Computed values

[r2SCAN+D3(BJ)] C7H3F2P (P2_1/m): Voigt–Reuss–Hill shear modulus = 3.00 GPa, polycrystalline Young's modulus (Hill) = 7.99 GPa, isotropic Poisson ratio (VRH) = 0.333
[SevenNet-0 (machine-learned potential)] ZrTi5Sn2O (Cm): Voigt–Reuss–Hill shear modulus = 25.92 GPa, polycrystalline Young's modulus (Hill) = 72.38 GPa, isotropic Poisson ratio (VRH) = 0.396, polycrystalline P-wave velocity = 4.860 km/s, shear sound speed (polycrystalline) = 2.015 km/s, elastic Debye temperature θD = 264.6 K